First-principles data

Compound  Theory  Remark  Activation energy difference relative to bulk diffusion, along the easiest direction [eV]  Qgb − Qv + E_seg (minimum over directions, E_seg < 0 for segregation) [eV]
Al diffusion along the Σ13 (510)[001] symmetric tilt grain boundary in fcc Cu  r²SCAN  this method missed its lab check; may depend on the cell's width  -1.15  -1.33